{"formula": "tetragonal AgCCa2Ni", "sg": "P4/mmm", "case": "lithium dopant on a nickel site, 25% Li-doped", "xc": "LDA", "average DOS within approximately ±0.4 eV of the Fermi level [states/eV per atom]": 0.417}
{"formula": "tetragonal AlCu2RhTi2", "sg": "I4/mmm", "xc": "r²SCAN", "average volume per atom [A^3/atom]": 13.9}
{"formula": "rhombohedral FeLiO6Ti2", "sg": "R3", "xc": "HSE06", "remark": "not the ground state", "calculated electronic band gap [eV]": 3.67}
{"formula": "Ni2InGa2", "case": "(10-10) film, about 11 Å thick (on the ordered crystal's own axes), with Zn for the outermost Ga", "xc": "HSE06", "average DOS within approximately ±0.2 eV of the Fermi level [states/eV per atom]": 0.348}
{"formula": "(001) orthorhombic In2LaPd surface", "sg": "Cmcm", "case": "t_film = 14.9 Å", "xc": "SevenNet-0 (machine-learned potential)", "surface energy γ [J m-2]": 0.73}
{"formula": "PdSe6I2", "sg": "P-1", "case": "sheet, 4 layers", "xc": "HSE03", "ionization energy [eV]": 6.06}
{"formula": "trigonal Al5As4GaSb2", "sg": "P3m1", "case": "zinc dopant on an aluminum site (site 2 of 5), on 1 of 20 sublattice sites", "xc": "PBEsol", "remark": "doubtful", "total spin magnetic moment of the cell [μB]": 0.408, "maximum site-projected spin moment [μB]": 0.018}
{"formula": "NaO2Cl", "sg": "C2/c", "case": "(100) surface, 14.5 Å film", "xc": "LDA", "remark": "doubtful: it includes the strain energy of another functional's geometry", "surface energy γ [J m-2]": 0.29}